Simulation summary

rhombohedral SnSi11 (R3), neutral Va_Si center (site 7 of 7), 24-atom supercell, Si-rich conditions; SevenNet-l3i5 (machine-learned potential); formation energy 2.9 eV
monoclinic CdZn3S3Se (Cm), neutral Zn_S center (site 4 of 6), 32-atom cell, μ_i = μ_i(pure element); GGA-PBEsol; formation energy 4.3 eV
NbTi3Si4 (Pmmm), neutral Ti-on-Nb antisite, under +1% of biaxial strain in the (001) plane (on the ordered crystal's own axes), 32-atom cell, from the pure elements; GGA-PBE (remark: doubtful: it includes the strain energy of another functional's geometry); formation energy -0.4 eV
orthorhombic InAlPSb (Pmm2), neutral In_Al center, 32-atom cell, μ_i = μ_i(pure element); LDA (remark: doubtful: it includes the strain energy of another functional's geometry); formation energy 0.4 eV
monoclinic Ga2Al3P5 (Cm), neutral Va_P center (site 1 of 5), 30-atom cell, μ_i = μ_i(pure element); MACE-MPA-0 (machine-learned potential); formation energy 3.0 eV
tetragonal ditungsten boride (W2B) (I4/mcm), neutral H_i center, 24-atom supercell, W-rich conditions; GGA-PBEsol; formation energy 0.6 eV
hexagonal NaLiHg (P-6m2), neutral Li_Hg center, 36-atom cell, μ_i = μ_i(pure element); GGA-PBE; formation energy 0.4 eV
monoclinic In5NAs4 (Cm), neutral In_i center, 30-atom cell, μ_i = μ_i(pure element); GGA-PBE (remark: doubtful: a reported test of magnetic order or of stability may not show what is said of it); formation energy -0.3 eV
rhombohedral gallium phosphide (GaP) (R-3m), neutral Va_P center, 28-atom supercell, Ga-rich conditions; GGA-PBE; formation energy 1.9 eV
orthorhombic GeSi3O8 (Cmmm), neutral Va_Si center (site 2 of 2), 24-atom cell, μ_i = μ_i(pure element); GGA-PBEsol; formation energy 14.2 eV
triclinic Ba2NaAgCu2O4 (P-1), neutral Va_Ba center, 30-atom cell, μ_i = μ_i(pure element); SevenNet-0 (machine-learned potential); formation energy 4.3 eV
cubic Ti3AlC (Pm-3m), neutral O_i center, 40-atom cell, μ_i = μ_i(pure element); r²SCAN; formation energy -4.4 eV